Calculated properties

1. dissociative (e,2e) reaction of gas-phase WFCl4 leading to neutral WCl4 and the F⁺ ion: B2GP-PLYP-D3(BJ)//ωB97X-D3(BJ) (remark: not checked against measurements) thermochemical threshold energy at 0 K 21.71 eV
2. ZrO2 in the antipolar orthorhombic Pbca structure with a non-compensated O vacancy content of 3.12% (per O site), Zr32O62 supercell, zero stress: HSE06 on r2SCAN+rVV10 geometries (remark: not checked against measurements) energy relative to the polar Pca21 phase -10.1 meV per formula unit
3. periodic (001) heterostructure of alternating SrTiO3 and BaTiO3 perovskite layers, 1 and 1 cation planes in turn, stress-free, space group Cm, pseudocubic axes a ≤ b: PBEsol (remark: not checked against measurements; the cell is polar, so this may be a frozen ferroelectric's response; omits the quantum motion that keeps real SrTiO3 non-polar) ionic polarization from formal charges 18.8 μC/cm²
4. a parallel bilayer of BN in Ab Bc stacking, at +2% biaxial strain, sites lettered from the bottom, anions in capitals: rev-vdW-DF2 (remark: not checked against measurements) valence band maximum relative to the vacuum above -5.964 eV, conduction band minimum relative to the vacuum above -1.632 eV
5. copper (Fm-3m), Si-S complex formed by replacing two Cu atoms with one Si and one S, 3.79 Å pair in a 108-site cell, parent sites 3.57 Å apart, 4 host atoms common to both first shells: RPBE on rescaled r2SCAN geometries (remark: the same calculation in r2SCAN missed its lab check on indium's pairs in Cu and Ag) binding energy (positive if they attract) 0.055 eV
6. gas-phase dissociative ionization e⁻ + PhNO2 → Ph + NO2⁺ + 2 e⁻, parent molecule: nitrobenzene: ωB97M-V//ωB97X-D3(BJ) thermochemical threshold energy at 0 K 12.82 eV
7. stack of two identically oriented WSe2 monolayers gliding from the AbA BcB to the AbA CaC arrangement, compressed along the stacking direction at 8 GPa, stacking written bottom first, anions in caps: LDA (remark: not checked against measurements) energy of a shear domain wall (Frenkel-Kontorova model) 2.050 eV/nm, energy of a tensile domain wall (Frenkel-Kontorova model) 3.192 eV/nm, width of a tensile domain wall (Frenkel-Kontorova model) 3.05 nm
8. Al(Me-amd)Cl adsorbed on Al/Ni-terminated NiAl(110), Me-amd: N,N'-dimethylacetamidinate: rev-vdW-DF2 shortest bond from adsorbate Al to surface Ni 2.32 Å, shortest bond from adsorbate Al to surface Al 2.87 Å, shortest bond from adsorbate N to surface Al 2.24 Å, longest Al-N bond length within the adsorbate 1.99 Å, longest C-N bond length within the adsorbate 1.47 Å, Al-C bond length within the adsorbate 2.42 Å
9. NH/C49-TiSi2(021) (Si-terminated, a < c < b): r2SCAN+rVV10//rev-vdW-DF2 (remark: the same calculation in rev-vdW-DF2 missed its lab check) formation energy (against NH3(g) and H2(g)) -0.83 eV
10. gas-phase dissociative electron attachment e⁻ + YCl2(OEt) → YCl2⁻ + OEt: r2SCAN-D4//ωB97X-D3(BJ) (remark: not checked against measurements; a structure keeps a stray imaginary mode) thermochemical threshold energy at 0 K 3.65 eV
11. a shorted capacitor of polar (Pca21) Hf0.5Zr0.5O2 (001) between Mo(110) electrodes, 8 cation planes thick, ordered alloy, bcc Mo strained to fit the film, abrupt single-domain model, polarization counted from cubic fluorite, with 1/6 O added for each outermost cation at its top interface, polarized toward the top interface, at the interface that the polarization points away from: r2SCAN+rVV10 (remark: not checked against measurements) areal density of contacts from the film's Zr to the electrode's Mo 13.9 per nm², shortest length of contacts from the film's Zr to the electrode's Mo 2.94 Å, mean length of contacts from the film's Zr to the electrode's Mo 3.41 Å
12. the gas-phase reaction Mo(OMe)4 → MoH(OMe)3 + HCHO: PBE0-D3(BJ) (remark: not checked against measurements; a ground state's spin is unsure) reaction enthalpy at 298 K 141.9 kJ/mol, reaction entropy at 298 K and 1 bar 196 J/(mol K)